## monoclinic Zr6CAs5 (C2/m, monoclinic)
SevenNet-l3i5 (machine-learned potential) results
lowest zone-centre optic mode frequency (negative when imaginary): 57.53 cm-1